Simulation summary

cubic caesium hexafluorosilicate (Fm$\bar{3}$m), -2% uniaxial strain parallel to [111]
functional: r²SCAN+D3(BJ)
energy relative to the unstrained cell: 0.497 meV/atom
uniaxial stress, positive in tension: -0.411 GPa

orthorhombic NaNb$_2$O$_5$ (Cmmm)
functional: PBEsol
density of states within about 0.4 eV of the Fermi level: 0.189 states/eV per atom
highest zone-centre vibration of the computed cell: 701.0 cm⁻¹

Mo3ReS6Se2 (Cm)
functional: GFN1-xTB (tight binding)
calculated band gap: 0.0 eV

hexagonal WReS$_4$ (P$\bar{6}$m2), at a pressure of 6 GPa
functional: PBE
density of states within about 0.2 eV of the Fermi level: 0.496 states/eV per atom
largest spin moment on one atom: 0.000 μB

tetragonal LaNi$_2$Ge$_2$ (I4/mmm)
functional: r2SCAN
density of states within about 0.2 eV of the Fermi level: 0.748 states/eV per atom

orthorhombic Ta$_2$WGeSi$_4$ (Pmm2)
functional: r2SCAN
density of states within about 0.2 eV of the Fermi level: 0.449 states/eV per atom

ScNbO4 (P-4m2)
functional: optB86b-vdW
remark: doubtful
electron effective mass: 0.60 m_e

orthorhombic Ba$_2$ZrTiO$_6$ (Amm2), -0.5% uniaxial strain parallel to [100]
functional: PET-MAD-S 1.6 (machine-learned potential)
volume: 14 Å³/atom